Calculated properties

r²SCAN+rVV10 predicts that a slab model of the tetragonal Hf0.5Zr0.5O2 (100) surface (P42/nmc, free-standing, 8 cation layers) (indexed with a = 3.6 Å, b = 3.6 Å, c = 5.2 Å, alternating Hf/Zr layers, coverage of 1 H2O per 37 Å² surface cell on each side) (remark: not checked against measurements; it may have no barrier to the lower form; only metastable) has a mean bond length in cation plane 1 from each surface, averaged over both sides of 2.089 Å, a mean bond length in cation plane 2 from each surface, averaged over both sides of 2.163 Å, a mean bond length in cation plane 3 from each surface, averaged over both sides of 2.140 Å and a mean bond length in cation plane 4 from each surface, averaged over both sides of 2.150 Å. DFT (r2SCAN) gives the recoil ejection of SiCl3 from the surface of p(2×2)-reconstructed Si(100) slab (initially adsorbate-free, tilted dimers) with Cl added at a surface density of 13.5 nm⁻² (SiCl3 group with 1 Si–Si back-bond and its Si at 1.88 Å below the outermost atom, launched as a whole along the outward normal, 1.18 nm² surface cell, T = 0 K) (remark: on a coarse k-mesh that may miss the band edges) a computed initial band gap of the slab (before the kick) of 1.84 eV.